At the PBEsol (partly with r2SCAN force constants) + T-matrix and Boltzmann transport level, O-site C in β-Ga₂O₃ (C2/m, #12) (three-coordinate oxygen site adjoining two Ga-centered tetrahedra, defect charge +4, carbon displaced on relaxation, akin to a vacancy-interstitial complex, scattering by free carriers excluded, 1 × 10^20 defects per cm³) (remark: the same calculation in r2SCAN missed its lab check on dopants that give free carriers; the longest shear waves are probably too slow; rough, as an atom is too loosely held to be harmonic) shows a mean rate of pure mass-difference scattering of phonons by defects at 1 THz of 0.00027 ns⁻¹. At the r2SCAN + T-matrix and Boltzmann transport level, In-site Al in GaInO₄Zn (R3m, #160) (ordered structure, neutral charge state, defect concentration 1×10²⁰ cm⁻³) (remark: this method missed its lab check; the real, disordered material conducts heat much less well) shows a mean rate of pure mass-difference scattering of phonons by defects at 0.5 THz of 0.0087 ns⁻¹, a mean rate of pure mass-difference scattering of phonons by defects at 1 THz of 0.13 ns⁻¹, a mean rate of pure mass-difference scattering of phonons by defects at 1.5 THz of 0.64 ns⁻¹, a mean rate of pure mass-difference scattering of phonons by defects at 2 THz of 1.4 ns⁻¹, a mean rate of pure mass-difference scattering of phonons by defects at 3 THz of 12 ns⁻¹ and a mean rate of pure mass-difference scattering of phonons by defects at 4 THz of 25 ns⁻¹. At the r2SCAN + T-matrix and Boltzmann transport level, Sn-site Ca in rutile O₂Sn (P4₂/mnm, #136) ([defect] = 1×10²⁰ cm⁻³, q = -2, ignoring scattering from mobile carriers) (remark: this method missed its lab check on dopants that give free carriers) shows a mean rate of pure mass-difference scattering of phonons by defects at 1.5 THz of 0.32 ns⁻¹, a mean rate of pure mass-difference scattering of phonons by defects at 2 THz of 1.1 ns⁻¹, a mean rate of pure mass-difference scattering of phonons by defects at 3 THz of 6.2 ns⁻¹, a mean rate of pure mass-difference scattering of phonons by defects at 4 THz of 25 ns⁻¹, a mean rate of pure mass-difference scattering of phonons by defects at 6 THz of 53 ns⁻¹ and a mean rate of pure mass-difference scattering of phonons by defects at 8 THz of 40 ns⁻¹. According to PBEsol (partly with r2SCAN force constants) + T-matrix and Boltzmann transport, B-site C in cubic AsB (uncharged, spin moment 1 μB per defect, 1e20 defects per cm³) (remark: the same calculation in r2SCAN missed its lab check; leaves out scattering by the defect's spin or reorientation; rough, as its electronic state depends on the k-points; sensitive to a small gap between the defect's levels) has a mean rate of pure mass-difference scattering of phonons by defects at 1.5 THz of 6.4e-05 ns⁻¹, a mean rate of pure mass-difference scattering of phonons by defects at 2 THz of 0.00021 ns⁻¹, a mean rate of pure mass-difference scattering of phonons by defects at 3 THz of 0.0013 ns⁻¹, a mean rate of pure mass-difference scattering of phonons by defects at 4 THz of 0.0067 ns⁻¹, a mean rate of pure mass-difference scattering of phonons by defects at 6 THz of 0.013 ns⁻¹ and a mean rate of pure mass-difference scattering of phonons by defects at 8 THz of 0.0025 ns⁻¹. At the r2SCAN + T-matrix and Boltzmann transport level, C-site Fe in 4H-CSi (P6₃mc, #186) (polytype 4H, Fe relaxed away from the quasi-cubic C position, resembling a vacancy–interstitial pair, 1×10²⁰ neutral defects per cm³) (remark: this method missed its lab check) shows a mean rate of pure mass-difference scattering of phonons by defects at 2 THz of 0.19 ns⁻¹, a mean rate of pure mass-difference scattering of phonons by defects at 3 THz of 1.1 ns⁻¹, a mean rate of pure mass-difference scattering of phonons by defects at 4 THz of 4.7 ns⁻¹, a mean rate of pure mass-difference scattering of phonons by defects at 6 THz of 61 ns⁻¹, a mean rate of pure mass-difference scattering of phonons by defects at 8 THz of 120 ns⁻¹ and a mean rate of pure mass-difference scattering of phonons by defects at 12 THz of 50 ns⁻¹. At the PBEsol (partly with r2SCAN force constants) + T-matrix and Boltzmann transport level, As-site O in zinc-blende AlAs (F4̄3m, #216) (q = -1, O relaxed off-site, no electron–phonon scattering, defect density 1e20 cm⁻³) (remark: the same calculation in r2SCAN missed its lab check on dopants that give free carriers) shows a mean rate of pure mass-difference scattering of phonons by defects at 0.5 THz of 0.012 ns⁻¹, a mean rate of pure mass-difference scattering of phonons by defects at 1 THz of 0.20 ns⁻¹, a mean rate of pure mass-difference scattering of phonons by defects at 1.5 THz of 1.1 ns⁻¹, a mean rate of pure mass-difference scattering of phonons by defects at 2 THz of 4.3 ns⁻¹, a mean rate of pure mass-difference scattering of phonons by defects at 3 THz of 35 ns⁻¹ and a mean rate of pure mass-difference scattering of phonons by defects at 4 THz of 83 ns⁻¹. According to HSE06 (partly with r2SCAN force constants) + T-matrix and Boltzmann transport, Au at a substitutional site in diamond-cubic Ge (Fd3̄m, #227) ([defect] = 1×10²⁰ cm⁻³, q = -1, ignoring scattering from mobile carriers) (remark: the same calculation in r2SCAN missed its lab check on dopants that give free carriers; rough, as its electronic state depends on the k-points; the force constants are rough) has a mean rate of pure mass-difference scattering of phonons by defects at 0.5 THz of 0.033 ns⁻¹, a mean rate of pure mass-difference scattering of phonons by defects at 1 THz of 0.77 ns⁻¹, a mean rate of pure mass-difference scattering of phonons by defects at 1.5 THz of 11 ns⁻¹, a mean rate of pure mass-difference scattering of phonons by defects at 2 THz of 69 ns⁻¹, a mean rate of pure mass-difference scattering of phonons by defects at 3 THz of 24 ns⁻¹ and a mean rate of pure mass-difference scattering of phonons by defects at 4 THz of 10 ns⁻¹. At the HSE06 (partly with r2SCAN force constants) + T-matrix and Boltzmann transport level, N-site As in w-AlN (defect charge +2, spin moment 2 μB, concentration 1·10²⁰ cm⁻³, neglecting scattering by free electrons and holes) (remark: the same calculation in r2SCAN missed its lab check on dopants that give free carriers; leaves out scattering by the defect's spin or reorientation; rough, as its electronic state depends on the k-points) shows a mean rate of pure mass-difference scattering of phonons by defects at 2 THz of 0.71 ns⁻¹, a mean rate of pure mass-difference scattering of phonons by defects at 3 THz of 4.8 ns⁻¹, a mean rate of pure mass-difference scattering of phonons by defects at 4 THz of 24 ns⁻¹, a mean rate of pure mass-difference scattering of phonons by defects at 6 THz of 190 ns⁻¹, a mean rate of pure mass-difference scattering of phonons by defects at 8 THz of 59 ns⁻¹ and a mean rate of pure mass-difference scattering of phonons by defects at 12 THz of 85 ns⁻¹. At the PBEsol (partly with r2SCAN force constants) + T-matrix and Boltzmann transport level, Ga-site Be in wurtzite GaN (P6₃mc, #186) ([defect] = 1×10²⁰ cm⁻³, q = -1, ignoring scattering from mobile carriers) (remark: the same calculation in r2SCAN missed its lab check on dopants that give free carriers) shows a mean rate of pure mass-difference scattering of phonons by defects at 1 THz of 0.035 ns⁻¹, a mean rate of pure mass-difference scattering of phonons by defects at 1.5 THz of 0.17 ns⁻¹, a mean rate of pure mass-difference scattering of phonons by defects at 2 THz of 0.51 ns⁻¹, a mean rate of pure mass-difference scattering of phonons by defects at 3 THz of 2.3 ns⁻¹, a mean rate of pure mass-difference scattering of phonons by defects at 4 THz of 7.7 ns⁻¹ and a mean rate of pure mass-difference scattering of phonons by defects at 6 THz of 47 ns⁻¹. At the PBEsol (partly with r2SCAN force constants) + T-matrix and Boltzmann transport level, As on Zn's site in wurtzite ZnO (P63mc) (charge +3, no free-carrier scattering, 1e20 defects/cm³) (remark: the same calculation in r2SCAN missed its lab check on dopants that give free carriers; the longest shear waves are probably too slow) shows a mean rate of pure mass-difference scattering of phonons by defects at 0.5 THz of 0.00027 ns⁻¹ and a mean rate of pure mass-difference scattering of phonons by defects at 1 THz of 0.0043 ns⁻¹. At the HSE06 (partly with r2SCAN force constants) + T-matrix and Boltzmann transport level, In-site Sn in wurtzite InN ([defect] = 1×10²⁰ cm⁻³, q = +1, ignoring scattering from mobile carriers) (remark: the same calculation in r2SCAN missed its lab check on dopants that give free carriers) shows a mean rate of pure mass-difference scattering of phonons by defects at 0.5 THz of 2.1e-05 ns⁻¹, a mean rate of pure mass-difference scattering of phonons by defects at 1 THz of 0.00035 ns⁻¹, a mean rate of pure mass-difference scattering of phonons by defects at 1.5 THz of 0.0020 ns⁻¹, a mean rate of pure mass-difference scattering of phonons by defects at 2 THz of 0.0078 ns⁻¹, a mean rate of pure mass-difference scattering of phonons by defects at 3 THz of 0.11 ns⁻¹ and a mean rate of pure mass-difference scattering of phonons by defects at 4 THz of 0.13 ns⁻¹. At the r2SCAN + T-matrix and Boltzmann transport level, Sb-site P in zinc-blende AlSb (neutral charge state, defect density 1×10²⁰ cm⁻³) (remark: this method missed its lab check) shows a mean rate of pure mass-difference scattering of phonons by defects at 0.5 THz of 0.036 ns⁻¹, a mean rate of pure mass-difference scattering of phonons by defects at 1 THz of 0.59 ns⁻¹, a mean rate of pure mass-difference scattering of phonons by defects at 1.5 THz of 3.7 ns⁻¹, a mean rate of pure mass-difference scattering of phonons by defects at 2 THz of 15 ns⁻¹ and a mean rate of pure mass-difference scattering of phonons by defects at 3 THz of 76 ns⁻¹. According to HSE06 (partly with r2SCAN force constants) + T-matrix and Boltzmann transport, P-site Ge in zinc-blende AlP ([defect] = 1×10²⁰ cm⁻³, q = -1, ignoring scattering from mobile carriers) (remark: the same calculation in r2SCAN missed its lab check on dopants that give free carriers) has a mean rate of pure mass-difference scattering of phonons by defects at 1 THz of 0.087 ns⁻¹, a mean rate of pure mass-difference scattering of phonons by defects at 1.5 THz of 0.54 ns⁻¹, a mean rate of pure mass-difference scattering of phonons by defects at 2 THz of 2.4 ns⁻¹, a mean rate of pure mass-difference scattering of phonons by defects at 3 THz of 39 ns⁻¹, a mean rate of pure mass-difference scattering of phonons by defects at 4 THz of 55 ns⁻¹ and a mean rate of pure mass-difference scattering of phonons by defects at 6 THz of 28 ns⁻¹. At the r2SCAN + T-matrix and Boltzmann transport level, P on Si's site in beta-Si3N4 (P63/m) (charge -1, P relaxed off the site, like an interstitial beside a vacancy, no free-carrier scattering, 1e20 defects/cm³) (remark: this method missed its lab check on dopants that give free carriers; this method makes the pure crystal's conductivity far too high) shows a mean rate of pure mass-difference scattering of phonons by defects at 2 THz of 0.0014 ns⁻¹, a mean rate of pure mass-difference scattering of phonons by defects at 3 THz of 0.0095 ns⁻¹, a mean rate of pure mass-difference scattering of phonons by defects at 4 THz of 0.024 ns⁻¹, a mean rate of pure mass-difference scattering of phonons by defects at 6 THz of 0.18 ns⁻¹, a mean rate of pure mass-difference scattering of phonons by defects at 8 THz of 0.63 ns⁻¹ and a mean rate of pure mass-difference scattering of phonons by defects at 12 THz of 0.78 ns⁻¹. At the HSE06 (partly with r2SCAN force constants) + T-matrix and Boltzmann transport level, As on B's site in BN (F-43m) (charge +1, 1 unpaired electron, no free-carrier scattering, 1e20 defects/cm³) (remark: the same calculation in r2SCAN missed its lab check on dopants that give free carriers; leaves out scattering by the defect's spin or reorientation; from a small supercell, whose images affect the defect strongly) shows a mean rate of pure mass-difference scattering of phonons by defects at 3 THz of 0.71 ns⁻¹, a mean rate of pure mass-difference scattering of phonons by defects at 4 THz of 2.9 ns⁻¹, a mean rate of pure mass-difference scattering of phonons by defects at 6 THz of 36 ns⁻¹, a mean rate of pure mass-difference scattering of phonons by defects at 8 THz of 460 ns⁻¹, a mean rate of pure mass-difference scattering of phonons by defects at 12 THz of 110 ns⁻¹ and a mean rate of pure mass-difference scattering of phonons by defects at 16 THz of 65 ns⁻¹. According to r2SCAN + T-matrix and Boltzmann transport, Ni at a substitutional site in cubic diamond (C) (defect charge -1, spin moment 3 μB, concentration 1·10²⁰ cm⁻³, neglecting scattering by free electrons and holes) (remark: this method missed its lab check on dopants that give free carriers; leaves out scattering by the defect's spin or reorientation) has a mean rate of pure mass-difference scattering of phonons by defects at 4 THz of 0.82 ns⁻¹, a mean rate of pure mass-difference scattering of phonons by defects at 6 THz of 6.3 ns⁻¹, a mean rate of pure mass-difference scattering of phonons by defects at 8 THz of 41 ns⁻¹, a mean rate of pure mass-difference scattering of phonons by defects at 12 THz of 350 ns⁻¹, a mean rate of pure mass-difference scattering of phonons by defects at 16 THz of 87 ns⁻¹ and a mean rate of pure mass-difference scattering of phonons by defects at 24 THz of 74 ns⁻¹. At the HSE06 (partly with r2SCAN force constants) + T-matrix and Boltzmann transport level, In-site La in zinc-blende InP (neutral charge state, defect density 1×10²⁰ cm⁻³) (remark: the same calculation in r2SCAN missed its lab check; from a small supercell, whose images affect the defect strongly) shows a mean rate of pure mass-difference scattering of phonons by defects at 0.5 THz of 0.0021 ns⁻¹, a mean rate of pure mass-difference scattering of phonons by defects at 1 THz of 0.051 ns⁻¹, a mean rate of pure mass-difference scattering of phonons by defects at 1.5 THz of 0.66 ns⁻¹, a mean rate of pure mass-difference scattering of phonons by defects at 2 THz of 4.8 ns⁻¹ and a mean rate of pure mass-difference scattering of phonons by defects at 3 THz of 3.4 ns⁻¹. According to PBEsol (partly with r2SCAN force constants) + T-matrix and Boltzmann transport, As-site F in zinc-blende AsGa (q = +2, F relaxed off-site, no electron–phonon scattering, defect density 1e20 cm⁻³) (remark: the same calculation in r2SCAN missed its lab check on dopants that give free carriers) has a mean rate of pure mass-difference scattering of phonons by defects at 0.5 THz of 0.0084 ns⁻¹, a mean rate of pure mass-difference scattering of phonons by defects at 1 THz of 0.15 ns⁻¹, a mean rate of pure mass-difference scattering of phonons by defects at 1.5 THz of 1.0 ns⁻¹, a mean rate of pure mass-difference scattering of phonons by defects at 2 THz of 5.2 ns⁻¹, a mean rate of pure mass-difference scattering of phonons by defects at 3 THz of 21 ns⁻¹ and a mean rate of pure mass-difference scattering of phonons by defects at 4 THz of 5.9 ns⁻¹. At the PBEsol (partly with r2SCAN force constants) + T-matrix and Boltzmann transport level, Be on B's site in zinc-blende BP (F-43m) (charge -1, no free-carrier scattering, 1e20 defects/cm³) (remark: the same calculation in r2SCAN missed its lab check on dopants that give free carriers) shows a mean rate of pure mass-difference scattering of phonons by defects at 1.5 THz of 0.00013 ns⁻¹, a mean rate of pure mass-difference scattering of phonons by defects at 2 THz of 0.00040 ns⁻¹, a mean rate of pure mass-difference scattering of phonons by defects at 3 THz of 0.0021 ns⁻¹, a mean rate of pure mass-difference scattering of phonons by defects at 4 THz of 0.0074 ns⁻¹, a mean rate of pure mass-difference scattering of phonons by defects at 6 THz of 0.057 ns⁻¹ and a mean rate of pure mass-difference scattering of phonons by defects at 8 THz of 0.21 ns⁻¹. According to r2SCAN + T-matrix and Boltzmann transport, Ir on Si's site in diamond cubic Si (Fd-3m) (neutral, 1 unpaired electron, 1e20 defects/cm³) (remark: this method missed its lab check; leaves out scattering by the defect's spin or reorientation; rough, as its electronic state depends on the k-points) has a mean rate of pure mass-difference scattering of phonons by defects at 1 THz of 1.2 ns⁻¹, a mean rate of pure mass-difference scattering of phonons by defects at 1.5 THz of 11 ns⁻¹, a mean rate of pure mass-difference scattering of phonons by defects at 2 THz of 120 ns⁻¹, a mean rate of pure mass-difference scattering of phonons by defects at 3 THz of 160 ns⁻¹, a mean rate of pure mass-difference scattering of phonons by defects at 4 THz of 77 ns⁻¹ and a mean rate of pure mass-difference scattering of phonons by defects at 6 THz of 74 ns⁻¹. At the HSE06 (partly with r2SCAN force constants) + T-matrix and Boltzmann transport level, In-site Ca in bixbyite In₂O₃ (Ia3̄, #206) (In(C2) site, q = -1, without phonon-carrier scattering, n_def = 1e20 cm⁻³) (remark: the same calculation in r2SCAN missed its lab check on dopants that give free carriers) shows a mean rate of pure mass-difference scattering of phonons by defects at 0.5 THz of 0.0061 ns⁻¹, a mean rate of pure mass-difference scattering of phonons by defects at 1 THz of 0.092 ns⁻¹, a mean rate of pure mass-difference scattering of phonons by defects at 1.5 THz of 0.45 ns⁻¹, a mean rate of pure mass-difference scattering of phonons by defects at 2 THz of 1.4 ns⁻¹, a mean rate of pure mass-difference scattering of phonons by defects at 3 THz of 7.2 ns⁻¹ and a mean rate of pure mass-difference scattering of phonons by defects at 4 THz of 28 ns⁻¹. According to PBEsol (partly with r2SCAN force constants) + T-matrix and Boltzmann transport, Al-site Sn in α-Al₂O₃ (R3̄c, #167) ([defect] = 1×10²⁰ cm⁻³, q = +1, ignoring scattering from mobile carriers) (remark: the same calculation in r2SCAN missed its lab check on dopants that give free carriers) has a mean rate of pure mass-difference scattering of phonons by defects at 2 THz of 1.3 ns⁻¹, a mean rate of pure mass-difference scattering of phonons by defects at 3 THz of 12 ns⁻¹, a mean rate of pure mass-difference scattering of phonons by defects at 4 THz of 120 ns⁻¹, a mean rate of pure mass-difference scattering of phonons by defects at 6 THz of 120 ns⁻¹, a mean rate of pure mass-difference scattering of phonons by defects at 8 THz of 72 ns⁻¹ and a mean rate of pure mass-difference scattering of phonons by defects at 12 THz of 39 ns⁻¹. At the PBEsol (partly with r2SCAN force constants) + T-matrix and Boltzmann transport level, Zr-site Zn in monoclinic O₂Zr ([defect] = 1×10²⁰ cm⁻³, q = -2, ignoring scattering from mobile carriers) (remark: the same calculation in r2SCAN missed its lab check on dopants that give free carriers; the host's anharmonic force constants fit less well than usual) shows a mean rate of pure mass-difference scattering of phonons by defects at 1.5 THz of 0.042 ns⁻¹, a mean rate of pure mass-difference scattering of phonons by defects at 2 THz of 0.14 ns⁻¹, a mean rate of pure mass-difference scattering of phonons by defects at 3 THz of 0.94 ns⁻¹, a mean rate of pure mass-difference scattering of phonons by defects at 4 THz of 3.1 ns⁻¹, a mean rate of pure mass-difference scattering of phonons by defects at 6 THz of 10 ns⁻¹ and a mean rate of pure mass-difference scattering of phonons by defects at 8 THz of 12 ns⁻¹. According to HSE06 (partly with r2SCAN force constants) + T-matrix and Boltzmann transport, As on O's site in wurtzite BeO (P63mc) (charge -1, no free-carrier scattering, 1e20 defects/cm³) (remark: the same calculation in r2SCAN missed its lab check on dopants that give free carriers; the change in the bonds probably reaches beyond the atoms calculated) has a mean rate of pure mass-difference scattering of phonons by defects at 3 THz of 3.1 ns⁻¹, a mean rate of pure mass-difference scattering of phonons by defects at 4 THz of 15 ns⁻¹, a mean rate of pure mass-difference scattering of phonons by defects at 6 THz of 270 ns⁻¹, a mean rate of pure mass-difference scattering of phonons by defects at 8 THz of 160 ns⁻¹, a mean rate of pure mass-difference scattering of phonons by defects at 12 THz of 54 ns⁻¹ and a mean rate of pure mass-difference scattering of phonons by defects at 16 THz of 75 ns⁻¹.